Task: estimate the B2GP-PLYP-D3(BJ)//ωB97X-D3(BJ) result for electron attachment to an isolated WCl2(OH) molecule with dissociation into neutral WCl2 and the OH⁻ anion (remark: not checked against measurements; a ground state's spin is unsure).
Answer: Eth (thermochemical, 0 K) 3.17 eV

Q: What does DD-RSH-CAM give for the Ti_{Zr} defect in hafnium zirconate (P-1) (an ordered alloy) (remark: this charge state isn't settled)?
A: The nearest-neighbor Ti-O distance (charge state +2) is 1.90 Å, the distance of the Ti atom from the lattice site, charge +2 is 0.27 Å, the nearest-neighbor Ti-O distance (charge state 0) is 1.86 Å, the distance of the Ti atom from the lattice site, charge 0 is 0.11 Å, the nearest-neighbor Ti-O distance (charge state -1) is 2.02 Å and the distance of the Ti atom from the lattice site, charge -1 is 0.06 Å.

Task: estimate the HSE06-D3(BJ)//r²SCAN+rVV10 result for fluorinated rutile SnO2(110), with 9.3 F per nm² (1.29 nm² cell) (remark: sensitive to the slab's thickness).
Answer: valence band maximum of the slab relative to vacuum -10.93 eV and vacuum-aligned CBM energy of the slab -7.64 eV

Q: What does harmonic transition-state theory on optB88-vdW//rev-vdW-DF2 give for the surface reaction MoCl5_ads → MoCl4_ads + Cl_ads on Mo(110) with 10.7 × 10¹⁴ cm⁻² of preadsorbed Si (1.12 nm² cell) (remark: the same calculation in rev-vdW-DF2 missed its lab check on clean surfaces' barriers; no saddle, as the path falls straight to the products; may be too fast, as any rise to the separated fragments isn't counted)?
A: The log10 of the reactive sticking coefficient at 300 °C is 0.0.

Task: estimate the harmonic transition-state theory on RPBE//rev-vdW-DF2 result for the reaction Ru(cyclo[C(CHCH3)CHCHCHCH])(dmpd)* → Ru(dmpd)* + cyclo[C(CHCH3)CHCHCHCH]* on Ru(0001) (dmpd: 2,4-dimethylpentadienyl) (remark: the barrier may be far too high, as the path may not begin at the reactant's lowest pose).
Answer: lg(k_fwd/s⁻¹) at 200 °C 9.2, lg(k_fwd/s⁻¹) at 300 °C 9.9, lg(k_fwd/s⁻¹) at 400 °C 10.4 and log10 of the reverse rate constant in s⁻¹ at 300 °C, per site at unit coverages 3.5

Task: estimate the PBE0-D3(BJ) result for the gas-phase reaction Ga(acac) + H2O → Ga(OH) + Hacac (acac: acetylacetonato) (remark: not checked against measurements).
Answer: enthalpy change of the reaction at 298 K 51.3 kJ mol⁻¹ and ΔS(298 K, 1 bar) for the reaction 28 J/(mol K)

Task: estimate the PBE0-D3(BJ)//ωB97X-D3(BJ) result for the gas-phase dissociative ionization e⁻ + SbCl2(OEt) → SbCl(OEt)⁺ + Cl + 2 e⁻ (remark: not checked against measurements).
Answer: Eth (thermochemical, 0 K) 11.07 eV

Task: estimate the DD-PBE0 on HSE06 geometries result for P on Si's site in β-Si3N4 (P63/m) (charge -2, spin 1/2, about C1 symmetry) (remark: this charge is never the stable one).
Answer: total net spin on nitrogen atoms 0.32 electrons, total net spin on phosphorus atoms 0.57 electrons and total net spin on silicon atoms 0.11 electrons